Calculated properties

Calculations on H solute atom at the Σ9 (221) symmetric tilt grain boundary about the [11̄0] axis in body-centred cubic W (1 solute atom per 0.90 nm²) with RPBE (remark: only its sign in r2SCAN was checked against measurements) yield a Rice-Wang ΔW_sep per solute, most favorable free-surface site on either side of the fracture (< 0 embrittling) of -1.00 eV.
Calculations on a surface Ta atom (bonded to H and 10 Ta, and to C and Pt of the adsorbate; level with the adsorbate-free surface's top heavy atom) beside reacted Pt(MeCp)Me3 (split into C8H13Pt (on Ta) and CH3 (on Ta)) on bare (110)-oriented tantalum surface (0.81 nm⁻² coverage) with r2SCAN ΔSCF on r2SCAN+rVV10 geometries (remark: its lab check passed, but had no case like this; other products may be lower) yield a Ta 4f7/2 core-level binding energy relative to EF (calibrated against one experimental peak) of 21.97 eV, a binding energy offset of the tantalum 4f7/2 photoemission peak from the substrate's own peak of 0.41 eV, an initial-state contribution to the Ta 4f7/2 core-level shift relative to the substrate peak of 0.44 eV and a final-state term of ΔEB(Ta 4f7/2) relative to the substrate peak of -0.03 eV.
With DFT-PBEsol, we obtain for an individual Ni adatom on Ir(111) at +3% (tensile) in-plane biaxial strain (remark: not checked against measurements) an activation energy for adatom hopping along the easiest direction of 0.371 eV.
With RPBE//rev-vdW-DF2, we obtain for the reaction Ni(CH2CHCH2)(Cp)* → Ni(CH2CHCH)(Cp)* + H* on Ni/Si-terminated NiSi(111) precovered with 1.9 (Cp) per nm² (1.54 nm² surface supercell) (remark: the clean surface was searched harder than the layer; the clean surface's cell may differ in width) a ΔΔE_TS (covered − clean, each vs. gas phase) of -0.16 eV.